We ran r²SCAN+rVV10 on rhombohedral RaNa₄Sb₂ (space group R3̄m) and found that its nearest neighbours (Na–Sb) is 3.06 Å and its nearest neighbours (Ra–Sb) is 3.81 Å.

We ran r²SCAN+rVV10 on monoclinic TlRb₂Sb₂ (space group C2/m) and found that its nearest neighbours (Sb–Sb) is 2.81 Å, its nearest neighbours (Tl–Sb) is 3.05 Å, its nearest neighbours (Rb–Sb) is 3.67 Å and its nearest neighbours (Rb–Tl) is 3.67 Å.